In4NbMoS4 in Pm, no. 6, wavelength: 633, thickness: 10 / r2SCAN / minimum ħω_p over polarizations 2.59 eV / reflectance at 633 nm 58 % / plasmonic FOM (−Re ε/Im ε) at 633 nm 0.44 / lightness L* 77 / a* 6 / b* 3
SrAu in Pm-3m, no. 221, wavelength: 633, thickness: 10 / PBEsol / minimum ħω_p over polarizations 6.19 eV / second-largest principal plasma energy ħω_p as a fraction of the largest 1 / reflectance at 633 nm 47 % / plasmonic FOM (−Re ε/Im ε) at 633 nm 0.52 / lightness L* 65 / a* 15